Calculated properties

Crystal; Space group; Theory; Result
Br4 Cl1 Cs2 I1 Ti1; I4mm; r²SCAN+D3(BJ)-ATM; cell volume per atom 35.2 Å³/atom
Br2 Cs3 N6 Rb1; P4; PET-OMat-S (machine-learned potential); "Hill shear modulus 7.52 GPa; E_VRH 19.19 GPa; C11 28.14 GPa; C12 17.14 GPa; C13 1.77 GPa; C33 32.30 GPa"